DFT results

Compound  Space group  System  Functional  Remark  Result
monoclinic Ni3V2O6  C2/m  -  r²SCAN  -  enthalpy of formation -1.77 eV atom⁻¹
tetragonal FeIn2Se3S  P41  -  HSE06+D3  -  net magnetization 0.00 μB per atom
GaSnTaS5  P4/nmm  -  r2SCAN+rVV10  -  calculated bandgap energy 0.00 eV
monoclinic Nb2SiO5  C2/m  -  r2SCAN+rVV10  -  enthalpy of formation -2.75 eV atom⁻¹
monoclinic Sr2La2Mn3AlSi4B12  C2  -  r²SCAN  -  enthalpy of formation -0.53 eV atom⁻¹
monoclinic Cu2CdGeTe3Se  Cm  -  HSE06+D3  -  enthalpy of formation -0.25 eV atom⁻¹
triclinic Ag3Mn(NO3)F6  P1  start: HSE06  spin-polarised G0W0 from HSE06  -  separation between the conduction band edge and the lowest unoccupied d level in G₀W₀ starting from HSE06 0.00 eV
NiPd3Se  P21  -  r²SCAN  -  bulk elastic modulus 150 GPa
rhombohedral Co2Pd3  R-3m  -  r²SCAN  -  elastic shear modulus 69 GPa; E 182 GPa
monoclinic NiPdF4  P21/c  -  r²SCAN  -  V/N 12.4 Å^3/atom
monoclinic Zr11P4S24  C2/m  -  r2SCAN+rVV10  -  V/N 22.4 Å^3/atom
(103)-oriented anti-Ruddlesden–Popper Ba4As2O surface  I4/mmm  -  r2SCAN+rVV10  perhaps lowered by a distortion  E_surf 0.62 J/m2
orthorhombic HgBeO2  Cccm  -  r2SCAN+rVV10  -  D_calc 6.19 g/cm^3; formation energy ΔEcp relative to the most competing phases 221 meV atom⁻¹; atomization energy per atom 4.10 eV atom⁻¹
Ba2WPN5  P4/nmm  -  r²SCAN  -  net magnetization 0.00 μB per atom
ZnW2O6  Pmn21  -  r2SCAN+U  -  net moment per magnetic atom from an unconstrained noncollinear calculation 0.00 μB
(10-13)-oriented hexagonal Ti3W2B4C3 surface  P-6m2  -  r²SCAN  -  E_surf 3.14 J/m2